Simulation summary

formula & case & method & remark & ¹⁷O quadrupolar coupling constant C_Q [MHz] \\
\hline
amorphous In-Ga-Zn oxide (In:Ga:Zn = 5:1:3) & O atom (bonded to 2 In and 1 Ga; 2.03 Å from the defect) at interstitial H (charge +1; as a hydroxyl; nearest metals Zn at 2.6 Å, In at 2.6 Å, In at 2.7 Å, In at 2.7 Å and In at 2.8 Å) & HSE06 on r²SCAN geometries & such values missed their lab check; a learned potential made the glass & 5.09 \\